First-principles data

MnFe2Pt8(001) [C2/m], t_film = 11.8 Å; DFT-PBEsol; specific surface energy 2.18 J/m^2
WPd8(110) [I4/mmm], t_film = 11.6 Å; DFT (r2SCAN); specific surface energy 1.58 J/m^2
NaPoSe2 [I41/amd], (110) surface, 8.4 Å film; DFT (r2SCAN); specific surface energy 0.32 J/m^2
HfAuZn4 [P6/mmm], (11-20) surface, 4.3 Å film; PET-MAD-S 1.6 (machine-learned potential); specific surface energy 1.25 J/m^2
YbMgGe [Pnma], (100) surface, 14.4 Å film; SevenNet-l3i5 (machine-learned potential); specific surface energy 0.67 J/m^2
BiAlTe3 [P21/m], (001) surface, 21.4 Å film; PET-OMat-S (machine-learned potential); specific surface energy 0.27 J/m^2
Nb6CN2(10-10) [P-31m], t_film = 13.8 Å; hybrid DFT (HSE06) (remark: doubtful: it includes the strain energy of another functional's geometry); specific surface energy 2.89 J/m^2
Ca2NH(11-20) [R-3m], t_film = 10.6 Å; PET-OMat-S (machine-learned potential); specific surface energy 1.07 J/m^2
MgLa3Y2(110) [P4/mmm], t_film = 10.3 Å; BLYP (remark: doubtful: it includes the strain energy of another functional's geometry); specific surface energy 0.70 J/m^2
ordered Ta0.5Nb0.5Mo(010) [Cmm2], t_film = 4.6 Å; MACE-MPA-0 (machine-learned potential); specific surface energy 2.37 J/m^2
Ca5Pd4Ag(110) [P4/mmm], t_film = 7.4 Å; PET-OMAD-S (machine-learned potential); specific surface energy 0.74 J/m^2
BaAu2Si(110) [I41/amd], t_film = 9.4 Å; WC (remark: doubtful: it includes the strain energy of another functional's geometry); specific surface energy 0.45 J/m^2
Sc2Ru3Al [Cmmm], (010) surface, 13.1 Å film; r2SCAN+SOC; specific surface energy 2.02 J/m^2
K3In2Br5 [I4/mmm], (110) surface, 13.0 Å film; r2SCAN+SOC (remark: doubtful: it includes the strain energy of another functional's geometry); specific surface energy 0.09 J/m^2
Mg2PtSn(0001) [P63/mmc], t_film = 16.9 Å; PET-MAD-S 1.6 (machine-learned potential); specific surface energy 1.08 J/m^2
MgY3Pd2CuAl2(010) [Amm2], t_film = 12.3 Å; DFT (r2SCAN); specific surface energy 1.48 J/m^2
Ca3Bi2Sb(10-10) [P63/mcm], t_film = 7.2 Å; MACE-MPA-0 (machine-learned potential); specific surface energy 0.57 J/m^2
CaZnPH [P63mc], (11-20) surface, 9.9 Å film; HISS (remark: doubtful: it includes the strain energy of another functional's geometry); specific surface energy 0.79 J/m^2
PtNi2Ag3O6(010) [C2/m], t_film = 9.0 Å; DFT (r2SCAN); specific surface energy 1.01 J/m^2
Hf4CoAg(110) [P4/mmm], t_film = 8.9 Å; MACE-MPA-0 (machine-learned potential); specific surface energy 1.67 J/m^2
TiMo(010) [Pmmn], t_film = 11.0 Å; DFT (r2SCAN); specific surface energy 2.71 J/m^2
Au5Zn4Al [P4/mmm], (110) surface, 4.5 Å film; hybrid DFT (HSE06) (remark: doubtful: it includes the strain energy of another functional's geometry); specific surface energy 0.73 J/m^2
Ta2CN(11-20) [P3m1], t_film = 9.7 Å; DFT (r2SCAN); specific surface energy 1.61 J/m^2
Hf5C4N(010) [Immm], t_film = 9.2 Å; optB88-vdW (remark: doubtful: it includes the strain energy of another functional's geometry); specific surface energy 2.03 J/m^2